DFT results

Sn2S3Te (C2/m), sheet, 2 layers by rVV10 -> cleavage energy 0.39 J/m2
SrCdAsI (R-3m), sheet, 2 layers by r2SCAN+D3(BJ) -> cleavage energy 0.19 J/m2
WMo2S6 (Cm), sheet, 4 layers by SevenNet-l3i5+D3(BJ) (machine-learned potential) -> cleavage energy 0.57 J/m2
TaOI$_{2}$ (C2/m, monoclinic), nanosheet, 2 layers by rVV10 -> cleavage energy 0.34 J/m2
TaPdNiTe3 (P21/m), sheet, 2 layers by rVV10 -> cleavage energy 0.48 J/m2
ZrBrCl (R3m), sheet, 3 layers by rVV10 -> cleavage energy 0.37 J/m2
MnS$_{2}$ (P6$_{3}$mc, hexagonal), nanosheet, 2 layers by rev-vdW-DF2 -> cleavage energy 0.36 J/m2
In6TeS3Se2 (Cm), sheet, 1 layer by PET-OMAD-S+D3(BJ) (machine-learned potential) -> cleavage energy 0.47 J/m2
VSe$_{2}$ (P$\bar{6}$m2, hexagonal), nanosheet, 1 layer by HSE06+D3 -> cleavage energy 0.31 J/m2
HfTiS$_{4}$ (C2/m, monoclinic), nanosheet, 4 layers by r2SCAN+D3(BJ) -> cleavage energy 0.40 J/m2
Hf$_{5}$S$_{8}$Se$_{2}$ (C2/m, monoclinic), nanosheet, 2 layers by PET-MAD-S 1.6+D3(BJ) (machine-learned potential) -> cleavage energy 0.35 J/m2
lizardite (Mg$_{3}$H$_{4}$Si$_{2}$O$_{9}$) (P31m, trigonal), nanosheet, 1 layer by LDA -> cleavage energy 0.77 J/m2